crystal  space group  case  functional  remark  result
an extra Na atom in hydrogenated amorphous carbon (a-C:H) with 36% H  -  mean over cells' lowest sites  r²SCAN+rVV10 on r²SCAN geometries  not checked against measurements; the glass is a bond-switching model; charge or spin leaves the guest in some cells  ε(+1/0) − E_v 1.54 eV
ordered Ga0.125Al0.875N  Cm  Ru incorporated on the Ga sublattice, chemically ordered alloy  G₀W₀@r²SCAN + r²SCAN relaxation energies  less sure for a partly filled d or f shell; the host's gap may be too narrow; not converged with the cell's size; not checked against measurements  ε(+2/+1) − E_v 1.26 eV; ε(+1/0) − E_v 3.11 eV
monoclinic hafnium dioxide  P2_1/c  defect pair of Sn incorporated on the Hf sublattice and an O vacancy, ground-state structure at each charge state q  DD-r²SCAN  its two charges lie on unlike sites or axes; not checked against measurements  ε(+2/0) − E_v 3.51 eV; ∂(ε(+2/0) − E_VBM)/∂P 0 meV/GPa; rate of change with pressure of E_C − E_T for the (+2/0) level 8 meV/GPa
P on S's site beside a vacancy of S across the layer in free-standing monolayer 2H-WS2  -  -  r²SCAN+rVV10  such values missed their lab check  ε(+1/0) − E_v -0.14 eV; E_c − ε(+1/0) 2.11 eV; vacuum-referenced (+1/0) charge transition level -6.09 eV; ε(0/-1) − E_v 0.83 eV; E_c − ε(0/-1) 1.15 eV; vacuum-referenced (0/-1) charge transition level -5.13 eV